Calculated properties

Formula; Symmetry; System; Theory; Remark; Result
GeHfO3; No. 160; vanadium at the Hf position, 1 in 9; B3LYP; -; "calculated gap between filled and empty levels 3.054 eV; net spin moment of the cell 1 μB; largest spin moment on one atom 0.826 μB"
Ag2In2GeO6; C2/m; (110) surface, 9.4 Å film; HISS; doubtful: it includes the strain energy of another functional's geometry; surface energy 1.10 J/m2